formula  case  functional  remark  Fermi contact hyperfine coupling a_iso of ¹⁷O [MHz]  ¹⁷O anisotropic HFCC A_aniso (A∥ = A_iso + 2A_aniso) [MHz]
monoclinic hafnium oxide  Ba_Hf–S_O center, charge +1, spin 1/2, on the O site with 3 Hf at a mean 2.08 Å, about C1 symmetry, nucleus: O with 1 S at 2.02 Å and 3 Hf at 2.14 to 2.22 Å, 2.02 Å from the atom with the most spin  r²SCAN on HSE06 geometries  this charge is never the stable one; in a test radical the isotropic part was over 25% off the all-electron value  -46.8  -29.5